DFT results

| compound | space group | theory | heat of formation [eV/atom] |
|---|---|---|---|
| BaMgY$_2$O$_5$ | Immm | SevenNet-0 (machine-learned potential) | -3.15 |